First-principles data

Formula, Space group, Method, Remark, Result, experiment
LiBiO3, R-3, HSE06, -, computed band gap 2.67 eV, LiBiO3 (Pccn): optical gap 1.8 eV (diffuse reflectance)
SrHoCuFeO5, "P4mm, no. 99", r2SCAN+U, 4f moments left out, maximum local magnetic moment 3.72 μB; saturation magnetization 0.00 T; energetic preference for ferromagnetism over the lowest-lying alternative ordering -128 meV per magnetic atom, -